We ran LAK on r2SCAN geometries on germanium-doped cubic BN (space group F-43m), 6.25% N-site substitution, 5.3×10²¹ cm⁻³ (periodic dopant array, charge state q = 0, cell fixed to the undoped r2SCAN lattice, local symmetry -43m, no SOC) (remark: not checked against measurements; another form is close in energy, and other methods may prefer it; its carriers are neither clearly free nor bound; the valence band edge is ill-defined) and found that its calculated mean in-gap impurity-band position ⟨E$_{IB}$⟩ − E$_{VBM}$ (majority spin) is 1.51 eV, its calculated minimum energy E$_{min}$ of the impurity-derived majority-spin gap states (vs. VBM) is 1.09 eV, its calculated energy above E$_{v}$ of the top of the majority-spin impurity band in the band gap is 2.08 eV, its majority-spin in-gap impurity band (IB) filling factor is 100 %, its proportion of the impurity-induced majority-spin gap states residing on germanium is 35 % and its contribution of the atoms neighboring Ge to the majority-spin in-gap impurity band is 28 %. We ran HSEsol on Sr on La's site in rhombohedral LaAlO3 (R-3c) (in its lowest form at each charge) (remark: not checked against measurements) and found that its (0/-) CTL above the VBM is 0.19 eV. We ran LAK on r2SCAN geometries on an O atom (bonded to 2 In and 1 Ga at 1.86 to 2.16 Å) in amorphous indium gallium zinc oxide with an atomic ratio of In:Ga:Zn = 2:3:1 (quenched structure 6, no defects) (remark: such values missed their lab check; a learned potential made the glass) and found that its nuclear quadrupole coupling constant C_Q of ¹⁷O is 2.98 MHz. We ran r2SCAN+rVV10 on (Ba, Hf) co-substituted perovskite CaTiO$_{3}$ (1 Ba on Ca sites and 1 Hf on Ti sites per 8 formula units) (SQS, no configurational averaging, zero stress, space group: P1) (remark: not checked against measurements) and found that its average bond length at the Ca sites is 2.474 Å, its shortest Ca–X bond (X = any bonded atom) is 2.285 Å, its Ca effective coordination number is 7.4, its largest calcium shift from the ideal position is 0.52 Å, its average bond length at the Ba sites is 2.788 Å and its shortest Ba–X bond (X = any bonded atom) is 2.612 Å.